DFT results

Q: What does r2SCAN+rVV10 give for the ScCl$_{3}$(0001) (R$\bar{3}$)/GaSb(110) (F$\bar{4}$3m) interface?
A: The ideal work of separation (W$_{sep}$) is 0.155 J m-2, the minimum interfacial distance is 3.66 Å and the interface dipole potential is 0.00502 eV.